DFT results

Mg3CdF8 (space group Cmmm), +3% biaxial strain in the (100) plane by PET-OMat-S (machine-learned potential) => energy relative to the unstrained structure 12.91 meV/atom, average in-plane stress (tensile positive) 5.166 GPa
triclinic C6H12N2PdS4 (space group P-1), pressure: 3 GPa by rev-vdW-DF2 => theoretical energy gap 1.99 eV